First-principles data

[DFT (LDA)] Nb8Mn5Fe3 intermetallic in No. 221 (remark: doubtful: it includes the strain energy of another functional's geometry): energy of mixing from NbMn and NbFe in the Pm-3m structure = 3.874 meV/atom